compound  symmetry  case  method  remark  heat of solution without zero-point correction [eV]  solution energy E_sol with r²SCAN ZPE [eV]
AlTi2C  P6_3/mmc  one N atom captured by the Ti monovacancy, N next to 2 Al and 2 Ti, one Al atom moved from its own site to a site of Ti, including the vacancy's formation, N taken from N2 gas, removed Ti referred to the pure element  r²SCAN+rVV10 on rescaled r²SCAN geometries  not checked against measurements  2.90  2.90